Simulation summary

At the r2SCAN level, a (0001)-oriented surface of Lu<sub>2</sub>O<sub>3</sub> [P-3m1] (t<sub>film</sub> = 5.6 Å) shows an ionization energy of 6.99 eV.